DFT results

compound & space group & experiment & theory & remark & result \\
\hline
galena (PbS) & Fm-3m & smallest direct gap = 0.41 eV (rocksalt, 300 K) & rev-vdW-DF2 & - & theoretical minimum direct band gap 0.392 eV \\
NiCu & No. 221 & - & PBE & doubtful & electronic density of states near the Fermi level (within about 0.2 eV) 1.239 states/eV per atom; spin polarization ratio near the Fermi energy -49.77 % \\